PBEsol gives the (100) facet of calcium manganese rhodium phosphide CaMnRhP2 (I-4m2) (3.9 Å film) a surface energy of 1.67 J/m². HSE06 gives the (11-20) facet of zirconium niobium tungsten nitride ZrNb2WN4 (P3m1) (5.9 Å film) (remark: doubtful: it includes the strain energy of another functional's geometry) a surface energy of 2.35 J/m². r2SCAN+D3(BJ) predicts that Cl_S (next to 3 Hf) in HfSn2S2Se4 (P3m1) (1 in 8) has a substitution energy of 0.12 eV. HISS predicts that the (010) facet of barium strontium chromium oxide BaSrCrO4 (P21/m) (14.4 Å film) has a calculated band gap of 3.96 eV. MS-PBEl gives the tin lead cadmium sulfide Sn2PbCd2S5 (C2/m) (remark: doubtful: it includes the strain energy of another functional's geometry) a formation energy of -0.37 eV per atom. PBEsol gives V_O^{0} (site 1 of 8) in ordered Hf0.25Ti0.75O2 (Cm) (36-atom cell, from the pure elements) a formation energy of 5.03 eV. sX-LDA gives the zinc tungsten oxide ZnWO4 (P2/c) a calculated widest gap near the Fermi level of 4.211 eV and a calculated gap between filled and empty levels of 4.211 eV. OFR2 gives the (001) surface of RhGa4 (P-421c) (13.0 Å film) (remark: doubtful: it includes the strain energy of another functional's geometry) a surface energy of 1.14 J/m².